{"compound": "Ga2Al2P3As", "space_group": "Pm", "system": "+3.6% biaxial strain in the (100) plane", "method": "GFN1-xTB (tight binding)", "strain energy per atom [meV per atom]": 23.85, "mean biaxial stress (tension positive) [GPa]": 4.558}
{"compound": "AsRuO3", "space_group": "R3m", "method": "LDA", "electronic DOS in a window of about ±0.2 eV centered on the Fermi energy [states/eV per atom]": 0.608}
{"compound": "CuAl", "space_group": "P4/mmm", "method": "PBEsol", "electronic DOS in a window of about ±0.2 eV centered on the Fermi energy [states/eV per atom]": 0.323, "average v_F [10⁵ m/s]": 9.470}
{"compound": "HfPbLa2O6", "space_group": "R-3", "method": "HSEsol", "calculated band gap [eV]": 3.6}
{"compound": "Hf2ZrNbO8", "space_group": "Pmm2", "system": "-2.4% biaxial strain in the (010) plane", "method": "PBE", "strain energy per atom [meV per atom]": 11.91, "mean biaxial stress (tension positive) [GPa]": -7.556}
{"compound": "TaMoN2", "space_group": "P63/mmc", "system": "+1.5% biaxial strain in the (10-10) plane", "method": "r2SCAN", "calculated band gap [eV]": 0.0}
{"compound": "rocksalt LiCl", "space_group": "Fm-3m", "system": "at 4.5 GPa", "method": "LDA", "hole effective mass m_h* harmonically averaged over directions [m0]": 1.092}
{"compound": "YLa3O6", "space_group": "Pm", "system": "-1% biaxial strain in the (001) plane", "method": "BLYP", "calculated lowest direct bandgap [eV]": 3.926}